* anatase TiO2 supercell of 16 formula units with 1 Y substituting for Ti and 1 Cl for O, lowest arrangement found, stress-free, space group Pm, the ideal anatase cell's axes a ≤ b: DFT-LDA (remark: the same calculation in PBEsol on the r2SCAN+rVV10 structure missed its lab check; its symmetry isn't settled; one mode may be slightly unstable) optical dielectric constant along the a axis 6.56, b-axis optical permittivity 6.50, ε∞ along c 6.09
* loss of H from cyclo[CH2CHCHCHCHCH](a) to yield C6H6(a) + H(a) on Mo(111): optB88-vdW//rev-vdW-DF2 (remark: not checked against measurements) reaction energy at infinite separation of the adsorbed species -0.53 eV
* AlMe3 adsorbed on θ-TaN(0001), with a full layer of NH in the places of the next N, coverage 1.12 per nm², intact: r2SCAN+rVV10 (remark: an idealized termination) sum of the net atomic Bader charges over the adsorbate 0.03 e, ΔΦ 1.57 eV
* splitting of chemisorbed HN(CH3)2 into adsorbed N(CH3)2 and a hydrogen adatom on Si-terminated CoSi2(111): r2SCAN+rVV10//rev-vdW-DF2 (remark: the same calculation in rev-vdW-DF2 missed its lab check) ETS − EIS, with the adsorbed reactant as initial state 0.99 eV, saddle-point energy with respect to the gaseous reactant -0.45 eV
* H interstitial near Si3N4 on both polar faces of Al0.25Ga0.75N, 1.4 Å into the amorphous Si3N4 from interface 1, the metal face, (0001), of Al0.25Ga0.75N against Si3N4, bonded to 1 N at charge +1, bonded to 1 Si at charge -1: HSE06 hybrid DFT (remark: one site in one model; the defect moves or rebonds away from this site; this method missed its lab check; includes rebonding) mass-weighted displacement ΔQ between charge states +1 and -1 7.1 amu^½ Å
* Si-O bond breaking by H2PO4⁻(aq) in SiO2 modeled as a Si(OH)F2-OSiH3 cluster, 3 further explicit waters, etchant at 1 mol/L, associative path: B3LYP-D4/C-PCM (remark: this method missed its lab check) Gibbs free energy increase at 25 °C between the two points that define the ωB97M-V barrier 36.3 kJ mol⁻¹
* SiO2(101) (α-cristobalite, single SiOH: 4.9 nm⁻²), intact adsorbed GeCl2, coverage 0.61 per nm²: r2SCAN on r2SCAN+rVV10 geometries ΔE_vac (adsorbate-covered minus adsorbate-free surface) 0.10 eV
* amorphous In-Ga-Zn-O (In:Ga:Zn = 5:1:6), O atom (bonded to 4 In; 3.74 Å from the defect) at interstitial H (charge +1; as a hydroxyl; nearest metals In at 2.6 Å, In at 2.6 Å, In at 2.7 Å, In at 2.8 Å and Zn at 3.5 Å): HSE06 on r2SCAN geometries (remark: such values missed their lab check; a learned potential made the glass; includes a lasting rearrangement of the glass) ¹⁷O quadrupole coupling constant (C_Q) 2.29 MHz
* porous methylated silica glass (SiCOH) containing two CH3 groups per three Si (modeled by Si27C18O45H54), one CH4 molecule, at one cell's lowest site, centred 2.91 Å from the nearest atom of the undisturbed glass, closest contact H to H 2.51 Å, at rest: r2SCAN+rVV10 (remark: the glass is a bond-switching model) 13th highest harmonic frequency of the guest (host atoms fixed) 90 cm⁻¹
* amorphous InGaZnO4 of low density (4.75 g/cm³), Zn atom (bonded to 3 O; 3.52 Å from the defect) at interstitial H (charge +1; as a hydroxyl; nearest metals Zn at 2.5 Å, In at 2.6 Å, Zn at 2.6 Å, In at 2.8 Å and In at 3.0 Å): LAK on r2SCAN geometries (remark: such values missed their lab check; a learned potential made the glass) ⁶⁷Zn NQCC (C_Q) -46.7 MHz
* the Σ11 (995)/(-3 -3 13)[1-10] asymmetric tilt grain boundary in fcc Rh: r2SCAN meta-GGA (remark: a lower structure may exist; may depend on the cell's size) closest Rh-Rh approach 2.37 Å
* SiGe (F-43m) with 6.25% of the Si atoms replaced by N (1.5×10²¹ cm⁻³), ordered alloy, periodic array of neutral dopants, at the undoped r2SCAN lattice, no spin-orbit coupling: TASK on r2SCAN geometries (remark: not checked against measurements; the conduction band edge is ill-defined) ΔE of the lowest split CBM level (doped minus undoped) -0.508 eV, spectral weight of the lowest level of the split conduction band edge 19 %, energy shift on doping of the second-lowest component of the split conduction band minimum 0.118 eV, spectral weight of the second-lowest sublevel of the split CBM 73 %